Computed values

At the r2SCAN meta-GGA level, the Zr_Si–Oᵢ center in alpha-quartz silica (No. 154) (total spin moment of 1 μB in the +1 charge state and 0 μB in the 0 charge state) (remark: it has rearranged away from the named sites; such values missed their lab check) shows a relaxation energy in charge state 0, from the equilibrium geometry of charge state +1 of 2.80 eV. According to r2SCAN+rVV10, one H2O molecule in ZrSiO₄ (amorphous) (at rest in the lowest-energy site of one cell, centered 2.39 Å from the nearest atom of the pristine glass, shortest contact H–O 2.00 Å) (remark: a learned potential made the glass; bonds of the glass change; for the intact gas, which may also react with the glass) has a total Bader charge of the molecule of 0.05 e, a maximum intramolecular bond length d_max of 0.977 Å, a maximum displacement d_max of any glass atom of 0.46 Å and a strain energy stored in the glass of 0.56 eV.